compound & space group & system & functional & result & experiment \\
\hline
GeSi2 & I-4m2, #119 & neutral Ge-on-Si antisite defect (GeSi) (next to 4 Si), 30-atom cell, Si-rich & PBE & defect formation energy -0.02 eV & - \\
InAlO3 & R32, #155 & Pb replacing Al (PbAl), 1 in 8 & PBEsol & net μ_spin per cell 0.926 μB; largest on-site spin moment 0.212 μB & - \\
GaAl3PSb2As & Pm, #6 & - & PBE & Hill-averaged shear modulus GH 34.79 GPa; polycrystalline Young's modulus (Hill) 87.05 GPa; largest normal-mode wavenumber at the simulation cell's Brillouin-zone center 390.4 1/cm; mixing energy relative to GaAl3PSb3 and GaAl3PAs3 in the Amm2 structure 21.20 meV per atom & - \\
BiSbSe3 & R3m, #160 & free-standing 2D crystal, 1 layer & r2SCAN+rVV10 & cleavage energy Ecl 0.30 J/m^2 & - \\
Zr3CN & R3c & P substituting for N, 1 in 6 & r2SCAN & ΔE_sub 1.77 eV & - \\
Pd3PAs & Pmm2, #25 & - & PBE & N(E) within ~0.4 eV of EF 0.658 states/eV per atom & - \\
Cs6O2ICl & P-6m2, #187 & - & MACE-MPA-0 (machine-learned potential) & average volume per atom 41.1 Å3/atom & - \\
gamma-Ba4Ta2O9 & P6_3/m, #176 & neutral Ba vacancy (VBa) (site 3 of 3), 30-atom cell & LDA & calculated widest DOS gap near the Fermi level EF 4.123 eV; calculated HOMO-LUMO gap 0.026 eV & - \\
MgCdPI & P3m1, #156 & under -1% of biaxial strain in the (0001) plane (on the ordered crystal's own axes) & HSE06 & calculated widest DOS gap near the Fermi level EF 1.126 eV; calculated HOMO-LUMO gap 1.126 eV & - \\
tetragonal rutile tin dioxide & - & - & PBEsol & unit-cell parameter a 4.762 Å; length of lattice vector c 3.206 Å; mass per unit volume 6.885 g/cc; average nearest-neighbour interatomic distance 2.062 Å; minimum distance between any two atoms 2.062 Å & a = 4.74 Å, density 6950 kg/m³ (tetragonal, 293 K) \\
Zn2SeTe & P3m1, #156 & - & PBEsol & calculated widest DOS gap near the Fermi level EF 0.467 eV; calculated HOMO-LUMO gap 0.467 eV & ZnSe0.5Te0.5 (alloy, F-43m): band gap 2.12 eV \\
In2Ga4Se3S3 & Cm, #8 & - & PET-OMAD-S+D3(BJ) (machine-learned potential) & formation energy -0.57 eV per atom & - \\